Calculated properties

Task: estimate the r2SCAN+SOC result for the (100) facet of Pt5Al (C2/m, #12) (5.7 Å film) (remark: doubtful: it includes the strain energy of another functional's geometry).
Answer: surface energy 1.71 J/m²

Task: estimate the r2SCAN+SOC result for the (100) facet of NbPd (C2/m, #12) (9.1 Å film).
Answer: surface energy 1.96 J/m²

Q: What does PBEsol give for the (100) surface of Mg4RhNi (I422) (12.4 Å film)?
A: The surface energy is 1.47 J/m².

Task: estimate the HSE06 result for the (010) facet of MgMnBi2S4Br2 (C2/m, #12) (7.8 Å film) (remark: not the ground state).
Answer: surface energy 0.35 J/m²

Q: What does r2SCAN give for the (100) facet of Zr2PdAl2 (P4/mbm, #127) (19.4 Å film)?
A: The surface energy is 1.94 J/m².

Task: estimate the HISS result for the (001) facet of CaAg2Sn (Pmmn, #59) (10.6 Å film) (remark: doubtful: it includes the strain energy of another functional's geometry).
Answer: surface energy 0.64 J/m²

Task: estimate the r2SCAN result for the (010) facet of Y2Rh2In (Immm, #71) (5.8 Å film).
Answer: surface energy 1.44 J/m²

Task: estimate the r2SCAN result for the (100) facet of Ta4CS5 (C2/m, #12) (7.3 Å film).
Answer: surface energy 0.28 J/m²